DFT results

B-Nb2O5, Se incorporated on the O sublattice (Se_O), Wyckoff position 8f, coordinated by 2 Nb at 1.94 Å on average / r2SCAN with HSE06 band edges (remark: a further charge may be stable) / max. stable charge state q 6 e / lower limit of the stable charge states 0.00 e